Computed values

TaLaBa2O6 [C2/m] by optB88-vdW → E_form -3.53 eV per atom
r-boron nitride, -2% [11-20] uniaxial strain by rev-vdW-DF2 → lowest zone-centre optic mode frequency (negative when imaginary) 736.7 cm⁻¹
ordered ScSi1.5Ge0.5 [R-3m] by MACE-MPA-0 (machine-learned potential) (remark: doubtful: the cell is unstable against strain in DFT) → incompressibility 77 GPa
GaInSTe [P-3m1] by rVV10 → lowest zone-centre optic mode frequency (negative when imaginary) 19.74 cm⁻¹
SrNi2B2N [I4/mmm] by HSE06 → density of states N(E) averaged over approximately EF ± 0.2 eV 0.339 states/eV per atom, modulus of rigidity (Hill average) 79.46 GPa, Hill-averaged Young's modulus 202.8 GPa, elastic tensor component C11 214.4 GPa, elastic tensor component C12 141.8 GPa, elastic tensor component C13 93.17 GPa
GaInBP3 [P3m1], -3% [0001] uniaxial strain by HSE06 → calculated direct band gap 0.822 eV
RuNbP [F-43m] by PBEsol+DMFT → largest long-lived d-shell local moment in the paramagnetic state 0.000 μB, largest instantaneous d-shell magnetic moment 1.659 μB
Sn2SrBaS6 [Amm2] by r2SCAN → me* 0.18 mₑ
Cd2Si2PSbAs2 [C2] by MACE-MPA-0 (machine-learned potential) → S-wave velocity of the polycrystalline material 2.163 km s⁻¹, elastic-constant Debye temperature TD 246.0 K
Al2VTi3C2 [P3m1] by PBEsol (remark: without LO-TO splitting) → highest Γ-point phonon frequency 677 cm⁻¹
Al5Nb3 [Cmmm] by PBEsol → incompressibility 142 GPa
CdSnSeTe [Pmn21] by optB86b-vdW → density of states N(E) averaged over approximately EF ± 0.2 eV 0.274 states/eV per atom